First-principles data

At the ωB97X-D3(BJ) level, the transition state for the gas-phase silylation reaction MoO₂I₂ + SiHCl₃ → MoO₂(SiCl₃)I + HI (singlet path) shows a forming H–I bond length of 1.69 Å and a forming-bond H-I Mayer BO of 0.67.